Simulation summary

compound	space group	theory	result
monoclinic TlTeS	P21	HSE06 hybrid DFT	theoretical Eg^dir 1.32 eV
wolframite indium niobate	-	HSE06 hybrid DFT	theoretical Eg^dir 5.02 eV; theoretical band gap including spin-orbit coupling 4.86 eV; density 6.26 g/cm3; signed distance to the hull of all other phases (positive above) -42 meV/atom